Simulation summary

- YLaK2O4 (P2/m, No. 10): BLYP (remark: doubtful: it includes the strain energy of another functional's geometry) ΔEf -2.8 eV per atom
- MgNi2Ga (P4/mmm): BLYP (remark: doubtful: it includes the strain energy of another functional's geometry) ΔEf -0.3 eV per atom
- InAuGe (F-43m, No. 216): PET-OMAD-S (machine-learned potential) ΔEf 0.1 eV per atom
- NbW2Mo (Fm-3m): PET-MAD-S 1.6 (machine-learned potential) ΔEf 0.0 eV per atom